- reaction 4 MoOCl3(g) + 4 CO(g) → Mo(s) + 3 MoCl4(g) + 4 CO2(g): ωB97M-V with measured sublimation enthalpies (remark: this method missed its lab check) change in enthalpy on reaction, ΔH, at 298 K -3.55 eV
- the reaction Rh(acac)(CO)2(g) + 5 O2(g) → Rh(s) + 7 CO2(g) + 7/2 H2(g), acac: acetylacetonate: ωB97M(2) with measured sublimation enthalpies (remark: the same calculation in ωB97M-V missed its lab check) change in enthalpy on reaction, ΔH, at 298 K -21.29 eV
- overall reaction Ru(CH₂CHCHCH₂)(CO)₃(g) + 4 O₂(g) → Ru(s) + 4 CO₂(g) + 3 CO(g) + 3 H₂(g): CCSD(T) with measured sublimation enthalpies change in enthalpy on reaction, ΔH, at 298 K -15.76 eV
- the reaction Ir(MeCp)(chd)(g) → Ir(s) + chd(g) + 17/18 cyclo[C(CH2)CHCHCHCH](g) + 1/3 CH4(g), chd: 1,3-cyclohexadiene: ωB97M-V with measured sublimation enthalpies (remark: this method missed its lab check) change in enthalpy on reaction, ΔH, at 298 K 0.72 eV
- reaction Ti(N(CH3)2)2Cl2(g) + Si2Cl6(g) + 3 H2(g) → TiSi2(s) + 2 CH3NCH2(g) + 8 HCl(g): CCSD(T) with measured sublimation enthalpies and rev-vdW-DF2's formation energy of the solid change in enthalpy on reaction, ΔH, at 298 K 7.98 eV
- the reaction TaCl5(g) + 2 SiCl4(g) + 13/2 H2(g) → TaSi2(s) + 13 HCl(g): ωB97M(2) with measured sublimation enthalpies and rev-vdW-DF2's formation energy of the solid (remark: the same calculation in ωB97M-V missed its lab check) change in enthalpy on reaction, ΔH, at 298 K 8.13 eV
- reaction ScCp2Cl(g) + 11/2 [AlH(CH3)2]2(g) → Al3Sc(s) + 2 AlCp(g) + 5 Al(CH3)3(g) + AlCl(g) + 2 H2(g) + 7 CH4(g): ωB97M-V with measured sublimation enthalpies and rev-vdW-DF2's formation energy of the solid (remark: this method missed its lab check) change in enthalpy on reaction, ΔH, at 298 K 3.51 eV
- reaction NiCp(NO)(g) + 2 SiH3N(CH3)2(g) → NiSi2(s) + CpH(g) + 2 CH3NCH2(g) + H2(g) + NH3(g) + H2O(g): ωB97M-V with measured sublimation enthalpies and rev-vdW-DF2's formation energy of the solid (remark: this method missed its lab check) change in enthalpy on reaction, ΔH, at 298 K -3.09 eV
- reaction MoF₅(gas) + 13/2 SiH₃Cl(gas) ⟶ MoSi₂(solid) + 5/4 SiF₄(gas) + 13/4 SiCl₂(gas) + 39/4 H₂(gas): ωB97M(2) with measured sublimation enthalpies and rev-vdW-DF2's formation energy of the solid (remark: the same calculation in ωB97M-V missed its lab check) change in enthalpy on reaction, ΔH, at 298 K -4.17 eV